Formula; Space group; Case; Method; Result
Bi2CrInO6; R3; -; PBEsol; lowest optical phonon at the zone centre (negative if imaginary) 84.76 cm⁻¹
monoclinic GeSi3; C2/m; -; r²SCAN; lowest optical phonon at the zone centre (negative if imaginary) 99.86 cm⁻¹
monoclinic LaIn2BiTe4; P2/m; +1.2% (001) biaxial strain; SevenNet-l3i5 (machine-learned potential); lowest optical phonon at the zone centre (negative if imaginary) 24.89 cm⁻¹
trigonal ZrHfNbN3; P3m1; -2.25% biaxial (0001) strain at constant perpendicular cell length; PET-OMat-S (machine-learned potential); lowest optical phonon at the zone centre (negative if imaginary) 125.1 cm⁻¹
monoclinic Sc2CuPdAl2; C2/m; -; r²SCAN; lowest optical phonon at the zone centre (negative if imaginary) 101.5 cm⁻¹
Ti3Pt4; I4/mmm; -; PBEsol; lowest optical phonon at the zone centre (negative if imaginary) 64.84 cm⁻¹
BaSrScNbO6; Cm; +1% biaxial strain in the (001) plane; PBEsol; "lowest optical phonon at the zone centre (negative if imaginary) -29.67 cm⁻¹; mean electronic relative permittivity 5.114; long-wavelength refractive index (mean over directions) 2.261"
tetragonal K2CdCl2Br2; I4/mmm; in the unit cell of Rb2CdCl2Br2; r²SCAN; "lowest optical phonon at the zone centre (negative if imaginary) 36.34 cm⁻¹; mean electronic relative permittivity 2.749; long-wavelength refractive index (mean over directions) 1.658; birefringence (extraordinary less ordinary index) 0.009"
tetragonal AgInGeSe4; I-4; uniaxially strained by +1.5% along [001], zero transverse strain; MACE-MPA-0 (machine-learned potential); lowest optical phonon at the zone centre (negative if imaginary) 45.40 cm⁻¹
tetragonal LaTi2MgC; P4/mmm; -; r²SCAN; lowest optical phonon at the zone centre (negative if imaginary) 36.79 cm⁻¹
spinel Ni2GeO4; -; 16 GPa; PET-OMat-S (machine-learned potential); lowest optical phonon at the zone centre (negative if imaginary) 162.7 cm⁻¹
InAl2BAs4; R3m; -; GFN1-xTB (tight binding); lowest optical phonon at the zone centre (negative if imaginary) -37.90 cm⁻¹